GaAlNAs(110) surface (P2221, #17) (film 7.1 angstroms in thickness) was studied in r²SCAN, where its surface energy per unit area equals 0.36 J/m2.